Computed values

r2SCAN shifted to the HSE06 gap gives BaSrCuO3 in Imm2 an Abbe number of 7.2.
r2SCAN+rVV10 shifted to the HSE06 gap gives triclinic C₄₀H₂₄CuN₆O₆ in No. 2 an Abbe number of 13.
r2SCAN+rVV10 shifted to the HSE06 gap gives monoclinic ordered Rb₀.₅K₀.₅Cl₃ in No. 10 an Abbe number of 15.
r2SCAN+rVV10 shifted to the HSE06 gap predicts that C30H38O6 in P-1 has an Abbe number of 4.8.
r2SCAN+rVV10 shifted to the HSE06 gap predicts that triclinic C₇H₂BrF₄NO in No. 2 has an Abbe number of 13.
r2SCAN+rVV10 shifted to the HSE06 gap predicts that monoclinic C₁₂H₁₀N₂ in No. 7 has an Abbe number of 8.4.
r2SCAN+rVV10 shifted to the HSE06 gap gives triclinic C₁₆H₁₂CdN₁₀O₆ in No. 2 an Abbe number of 9.9.
r2SCAN+rVV10 shifted to the HSE06 gap predicts that C12H12ClN3O5 in P-1 has an Abbe number of 4.6.
r2SCAN+rVV10 shifted to the HSE06 gap predicts that triclinic C₉H₃F₅O₂ in No. 2 has an Abbe number of 12.
r2SCAN+rVV10 shifted to the HSE06 gap gives triclinic C₁₀H₁₂N₂O in No. 2 an Abbe number of 13.
r2SCAN shifted to the HSE06 gap gives monoclinic CsCuLaO₃ in No. 12 an Abbe number of 9.0.
r2SCAN+rVV10 shifted to the HSE06 gap gives triclinic Br₂Cl₂H₂ in No. 2 an Abbe number of 19.